Calculations on ordered SrIn₀.₈Ga₀.₂ [P4/mmm] with DFT (r2SCAN) yield a reflectance trough wavelength of 550 nm and a reflectance at the dip of 51 %.
Calculations on BiSc₅Si₂ [I4/mcm] with DFT (r2SCAN) yield a number of 6p electrons per bismuth atom in filled states of 4.0 and an occupied Bi 6p band center relative to the Fermi level of -3.31 eV.